When SrMgC2O6 (R-3) (-1% biaxial strain in the (0001) plane) is calculated with r2SCAN, the cell volume per atom is 11.4 A^3/atom. We ran r²SCAN+SOC on Mg3IrGa3Ge2 (P-62m) and found that its cell volume per atom is 17.5 A^3/atom. We ran HISS on monoclinic W7Cu (C2/m, monoclinic) and found that its cell volume per atom is 15.4 A^3/atom. When cubic Ra2MgSeO6 (Fm-3m, cubic) is calculated with PBEsol, the cell volume per atom is 13.2 A^3/atom. We ran MS1 on tetragonal AuAg (I41/amd, tetragonal) and found that its cell volume per atom is 16.9 A^3/atom. We ran HSE06 on tetragonal Ba6InGaO10 (I-42m, tetragonal) (+3% biaxial strain in the (001) plane) and found that its cell volume per atom is 18.3 A^3/atom. We ran r²SCAN+D3(BJ)-ATM on rhombohedral AgLiSn2Br6 (R3, rhombohedral) and found that its cell volume per atom is 30.5 A^3/atom. When monoclinic Cu2Al2Te3Se (C2, monoclinic) is calculated with HISS, the cell volume per atom is 25.9 A^3/atom.